{"compound": "(101)-oriented α-cristobalite SiO2 with a single-silanol surface concentration of 4.9 × 10¹⁴ cm⁻²", "system": "O atom (in GeH3O3; bonded to O and Ge) of the adsorbed product of the step O-GeH3* + O3 → O-GeH2(OOOH)* (earlier: Ge2H6 binds at O-H and loses GeH3 as GeH4; GeH3 = germyl), areal coverage of 0.61 per square nanometer", "method": "r2SCAN+rVV10", "remark": "the product may have lower forms", "bond length O-O [Å]": 1.45, "bond length O-Ge [Å]": 1.80, "height above the adsorbate-free surface's top heavy atom [Å]": 2.1}
{"compound": "cubic CaF2", "system": "defect pair of O substituting for F and O substituting for F (OF–OF), defect charge +1, point group D2h", "method": "PBEsol at r2SCAN's lattice", "bond length O-O (at the defect) [Å]": 1.340}